Co4 Fe1 Mn1 Ni2 in P3m1, #156, (1+1) SL
functional: DFT-r2SCAN
density of states N(E) averaged over approximately E$_{F}$ ± 0.4 eV: 0.743 states/eV per atom
spin polarization around the Fermi energy: -54.31 %
maximum atom-resolved spin moment: 3.074 μ_B

Al2 As2 Ga1 Sb2 Ti1 in P$\bar{4}$m2, #115, (2+2) SL
functional: DFT-r2SCAN
remark: doubtful
density of states N(E) averaged over approximately E$_{F}$ ± 0.4 eV: 0.275 states/eV per atom
spin polarization around the Fermi energy: 91.61 %